Calculated properties

## second intermediate in the aqueous cleavage of the Si-Si bond of SiH3-SiH3 (a cluster model of silicon) by water, 6 further explicit waters, in pure water, associative path; at this point: with the bond broken and a new group on the center
B3LYP-D4/C-PCM results
d(Si–Si) for the bond to the leaving group: 4.188 Å
Si–O distance to the incoming group: 1.664 Å
angle between the newly formed bond and the leaving-group bond: 43 degrees

## gaseous GeMeI2, name: diiodo(methyl)germanium
binary-encounter-Bethe (BEB) theory on Hartree-Fock orbitals with an ωB97M-V threshold results
remark: this method missed its lab check
peak value of the total electron ionisation cross-section Q_ion: 16.8 Å²

## an O vacancy near the interface of amorphous SiO2 on β-Ga2O3(-201), 0.4 Å into the amorphous SiO2 from interface 1, total charge +2, reaction: H in the O vacancy + H on a nearby anion → the vacancy + H2
HSE06 + transition-state theory with a kT/h prefactor results
remark: one path at one site in one model; an end point may not be fully relaxed; more than one step, with one saddle converged; the products have a lower arrangement; not checked against measurements
log10 of the backward rate constant in s⁻¹, including ZPE correction, at 125 °C: -0.9
log10 of the backward rate constant in s⁻¹, including ZPE correction, at 400 °C: 5.0

## fluorinated monoclinic HfO2(-111), with 18.3 F per nm², C atom (bonded to 2 F and C; one of 2 alike) of intact adsorbed hexafluorobutadiene, coverage 0.76 per nm²
HSE06 ΔSCF on r2SCAN+rVV10 geometries results
remark: not checked against measurements; the surface is metastable, as it has a lower form
C 1s binding energy shift relative to C bonded to 2 F and C in gas-phase C4F6: -0.46 eV

## beta-Si3N4, B–C defect pair (B_Si–C_Si), spin state with total moment 2 μB for defect charge +1 and 1 μB for defect charge 0, metastable form of the defect at charge 0
DD-r2SCAN results
remark: such values missed their lab check
vertical emission energy for radiative electron capture at charge state +1: 4.38 eV
vertical optical ionization energy, electron to the conduction band, initial charge state 0: 6.55 eV
vertical emission energy for radiative capture of a hole by the defect in charge state 0: 0.40 eV
vertical hole photoionization energy of the defect in charge state +1: 2.57 eV

## ordered AlSb0.5As0.5 [P-4m2], interstitial Mn (Mn_i), ordered phase of the alloy
r2SCAN+rVV10 with HSE06 band edges results
remark: a lower state may be missing
0–0 transition energy for hole capture starting from charge state +1: 0.75 eV
Franck-Condon shift d_FC for capture of a hole by a center of charge +1: 0.17 eV
average vibrational quantum for hole capture by a center of charge +1: 34 meV
Huang–Rhys factor (lower bound) for hole capture in the +1 charge state: 5.0
ΔE_b (classical, nonradiative hole capture, q = +1): 0.50 eV
emission FWHM at 300 K for hole capture in charge state +1: 0.24 eV

## isolated Mg(ads) at step B (triangular microfacet) of Ti(0001)
transition-state theory on PBEsol results
remark: the same calculation in r2SCAN+rVV10 missed its lab check on barriers; only a scale, as the barrier is under 3 kT
hop frequency per pathway along the bottom of the step at 25 °C: 3.6e+11 s⁻¹
hop frequency per pathway along the bottom of the step at 100 °C: 5.4e+11 s⁻¹
hop frequency per pathway along the bottom of the step at 250 °C: 8.6e+11 s⁻¹
hop frequency per pathway along the bottom of the step at 400 °C: 1.1e+12 s⁻¹

## α-cristobalite SiO2(101) with 4.9 single silanols per nm², band of the torsion of OH bonded to Si (one mode per cell) at the reacting site before the step Zn-O-H* + Hf(NMe2)4 → Zn-O-Hf(NMe2)3* + HNMe2 (earlier: ZnMe2 binds at O-H and loses Me as CH4, then H2O replaces the grafted group's Me with OH, releasing CH4), 1.6 nm² cell
rev-vdW-DF2 results
remark: such values missed their lab check in r2SCAN+rVV10
ν̃_harm: 921 cm⁻¹

## amorphous indium zinc oxide with an atomic In:Zn ratio of 1:3, O atom (neighbours Zn at 1.99 Å (which has 4 O), In at 2.11 Å (6 O), Zn at 2.16 Å (5 O), In at 2.20 Å (6 O)), 1 eV broadening applied, energies calibrated with the experimental ZnO peak, for defect-free quenched realization 5 after reorganising to a lower-energy structure
r2SCAN with half a core hole results
remark: not checked against measurements; a learned potential made the glass
X-ray absorption cross-section σ at O K-edge peak 1 of 2: 1.02 Mb
O K-edge XAS peak cross-section (peak 2 of 2): 1.18 Mb

## atomic F adsorbed on Ru/Si-terminated CsCl-type RuSi(110) precovered with 10.3 F per nm², 0.97 nm² cell
rev-vdW-DF2 results
remark: the surface itself rearranges; the layer rearranges into a lower form than its reference; an adsorbed state may be short-lived; the search may have missed a lower arrangement of the layer; may include a further rebuilding of the surface; the layer is metastable
q_ads (Bader): -0.83 e
adsorbate-induced work function change: 0.16 eV
highest harmonic vibrational frequency of the adsorbate: 660 cm⁻¹

## Ga_Si near the SiO2/Al0.25Ga0.75N polar-face interfaces, 6.0 Å into the amorphous SiO2 from interface 1, the metal face, (0001), of Al0.25Ga0.75N against SiO2, at a site bonded to 4 O, Fermi level at the VBM of Al0.25Ga0.75N, against α-Ga and Si
HISS results
remark: one site in one model; a hybrid's energy for a metal is a doubtful reference; not checked against measurements
formation energy of the defect with charge q = +1: 5.36 eV
formation energy of the defect with charge q = 0: 6.07 eV

## a free-standing (111) film of 6 cation layers cut from polar orthorhombic (Pca21) ZrO2, polar axis c, with 1 × (OH⁻ added on the positive face and H⁺ added on the negative face), doped with 1 Al for Zr and 1 interstitial H per 46 Å² cell, dopants in the outermost cation layer at the polarization's negative face
r2SCAN+rVV10 results
remark: not checked against measurements; includes a lasting rearrangement of the host
average bond-vector distortion on doping, cation layer 1 counted from the P⁺ face: 0.00 Å
average bond-vector distortion on doping, cation layer 2 counted from the P⁺ face: 0.00 Å
average bond-vector distortion on doping, cation layer 3 counted from the P⁺ face: 0.01 Å
average bond-vector distortion on doping, cation layer 4 counted from the P⁺ face: 0.02 Å
average bond-vector distortion on doping, cation layer 5 counted from the P⁺ face: 0.13 Å
average bond-vector distortion on doping, cation layer 6 counted from the P⁺ face: 0.76 Å

## N2H4(ads) → NH2NH(ads) + H(ads) on Ru(10-15) at a C2H5 precoverage of 5.9 nm⁻², A = 1.35 nm²
r2SCAN+rVV10//rev-vdW-DF2 results
remark: the same calculation in rev-vdW-DF2 missed its lab check on clean surfaces' barriers; the layer has a lower arrangement that the search missed; the barrier may be too high, as the path starts above the reactants' lowest state; the search may have missed a lower arrangement of the layer
barrier height from the adsorbed reactant to the transition state: 0.73 eV
E_TS(covered) − E_TS(clean), both relative to the gas phase: 1.07 eV

## CdTe, As–Cl defect pair (As_Te–Cl_Te), charge 0, Cs symmetry, atom: the defect's Cl, with 3 Cd as neighbours
RPBE at r2SCAN's lattice results
remark: the structure may be metastable in r2SCAN
ω_E (stiffest axis, all other atoms clamped, 64-site cell, 1 k-point): 122 cm⁻¹

## Ti–O bond cleavage by HCl in the titanium silicate cluster model TiF3-OSi(OH)3 in aqueous solution, reactants plus 3 explicit H2O, preformed etchant complex conc. 1 M, incoming group attaches to the metal first
LC-ωPBE-D3(BJ)/SMD//B3LYP-D4 results
remark: this method missed its lab check; rough, as its top isn't a saddle; the metal has fewer neighbors than in many solids, so may react far more easily than its film; the metal may hold too few waters; ωB97M-V's barriers on metals are below measured ones; forms with a further bridge, which can be much lower, were left out
Gibbs free energy of activation ΔG‡ at 25 °C for the greatest climb from the reactants or any previously reached minimum: 38.8 kJ/mol
log10(k_Eyring/s⁻¹) per bond at 25 °C with 1 mol/L pre-associated etchant: 6.0

## B-Nb2O5 [C2/c], Gd on Nb's site
HSE06 results
Δr(Gd) from the lattice site, q = 0: 0.06 Å

## the reaction Al(N(CH3)2)F* → AlF* + N(CH3)2* on Al-terminated Ni2Al3(10-11)
RPBE//rev-vdW-DF2 results
remark: this method puts whole depositions too far uphill
surface reaction energy ΔE, each adsorbate in its own cell: -0.43 eV

## AlN, B–Hf defect pair (B_Al–Hf_Al), q = -1
r2SCAN results
remark: such values missed their lab check; the ground state's spin is unsure
defect-induced change in the 1s binding energy of one nitrogen atom 3.3 Å from the center of the defect (initial-state model, relative to the perfect crystal): -0.42 eV
defect-induced change in the 1s binding energy of one nitrogen atom 3.4 Å from the center of the defect (initial-state model, relative to the perfect crystal): 0.11 eV
defect-induced change in the 1s binding energy of one nitrogen atom 3.8 Å from the center of the defect (initial-state model, relative to the perfect crystal): -0.61 eV
defect-induced change in the 1s binding energy of one nitrogen atom 3.9 Å from the center of the defect (initial-state model, relative to the perfect crystal): -2.15 eV
defect-induced change in the 1s binding energy of one nitrogen atom 5.5 Å from the center of the defect (initial-state model, relative to the perfect crystal): -0.52 eV
defect-induced change in the 1s binding energy of one nitrogen atom 5.9 Å from the center of the defect (initial-state model, relative to the perfect crystal): -0.53 eV

## antiparallel bilayer of GaSe-type AlSe on PtSe2 in AbC BaaB stacking, stacking notation starts at the bottom, capitals mark anions, common in-plane lattice imposed on the layers
rev-vdW-DF2 with spin-orbit coupling results
remark: not checked against measurements
E_VBM − E_vac (top-side vacuum, k at 0.25 of Γ→K): -5.429 eV
layer-projected weight of the valence band maximum (VBM) on layer 1 from the bottom: 75 %
layer-projected weight of the valence band maximum (VBM) on layer 2 from the bottom: 25 %
energy of the conduction band bottom at 0.48 of the Γ-to-M distance, measured from the vacuum level above: -4.355 eV
layer-resolved CBM weight (layer 1, numbered bottom to top): 95 %
layer-resolved CBM weight (layer 2, numbered bottom to top): 5 %

## grain boundary diffusion of As along the Σ5 (310)[001] symmetric tilt grain boundary in fcc Rh
PBEsol results
remark: the same calculation in r2SCAN missed its lab check; may depend on the cell's width
diffusion activation energy along [001], including any defect formation: 1.80 eV
diffusion activation energy along [1-30], including any defect formation: 2.10 eV
activation energy difference relative to bulk diffusion, along the easiest direction: -1.32 eV
difference between grain-boundary and bulk activation energies plus segregation energy (lowest-barrier direction): -2.38 eV

## ZnO, Ag–Sn defect pair (Ag_Zn–Sn_Zn), charge +2, spin 1/2, about C1 symmetry, nucleus: Zn with 4 O at 1.94 to 2.00 Å, 3.05 Å from the atom with the most spin
DD-PBE0 on HSE06 geometries results
remark: the isotropic part lacks core polarization
isotropic part of the zinc-67 hyperfine coupling: -9.27 MHz
axial component (A∥ − A_iso)/2 of the ⁶⁷Zn hyperfine tensor: -1.39 MHz

## amorphous indium zinc oxide with an atomic In:Zn ratio of 1:2, O atom (neighbours Zn at 2.04 Å (which has 4 O), In at 2.12 Å (5 O), In at 2.16 Å (6 O), In at 2.25 Å (6 O)), defect-free, melt-quenched sample 1, broadened by 1 eV, energy scale aligned to the experimental peak of ZnO
LAK with a full core hole on r2SCAN geometries results
remark: such values missed their lab check; a learned potential made the glass
rising-edge energy at 0.25 Mb in the O K-edge absorption spectrum: 531.72 eV
normalized first moment of the O K-edge XAS spectrum over 528–548 eV: 538.19 eV
O K-edge NEXAFS peak position (1st of 2): 534.0 eV
energy position of oxygen K-edge XANES peak 2 of 2: 538.1 eV

## alpha-quartz GeO2, Hf–Si defect pair (Hf_Ge–Si_Ge), charge +1, spin 1/2, about C1 symmetry, nucleus: O with 1 Si at 1.69 Å and 1 Hf at 2.10 Å, with the most spin
DD-PBE0 on HSE06 geometries results
remark: HSE06, which gave the structure, may spread the hole too far
isotropic part of the ¹⁷O hyperfine tensor: -53.0 MHz
uniaxial hyperfine constant b of the oxygen-17 nucleus (A∥ = a + 2b): -125 MHz
electric quadrupole interaction constant eQV_zz/h of O-17: -14.0 MHz
atomic spin population (Voronoi partitioning): 0.833 electrons

## pristine 4H-SiC(11-20) slab after HCl adsorption at 11.2 per nm², cell area 1.07 nm²
r2SCAN+rVV10 results
remark: a rebuilt layer, which a real surface needn't reach
mean QTAIM (Bader) atomic charge in the starting surface, surface Si subsequently bonded to 1 added Cl: 2.77 e
mean net atomic charge (Bader) after modification, surface Si with 1 added Cl neighbours: 2.94 e
mean Si–C back-bond length before modification, for back bonds that stay intact, surface Si bonded to 1 of the added Cl: 1.805 Å
⟨d(Si–C)⟩ of the intact back bonds after modification for surface Si bonded to 1 of the added Cl atoms: 1.858 Å